First-principles data

We ran LC-ωPBE-D3(BJ)/SMD//B3LYP-D4 on the aqueous cleavage of the Si-O bond of Si(C(CH3)3)(OH)2-OSiH3 (a cluster model of a low-k film or a silane's monolayer) by HF (3 further explicit waters, etchant at 1 mol/L, associative path) (remark: this method missed its lab check; in ωB97M-V/SMD it lies below a neighboring minimum, so is no barrier from that side) and found that its ΔG‡(TS2, H transfer) measured from the separated reactants at 25 °C is 66.4 kJ mol⁻¹ and its Gibbs energy ΔG of the Si–O bond-breaking transition state TS3 at 25 °C referenced to infinitely separated reactants is 64.3 kJ mol⁻¹.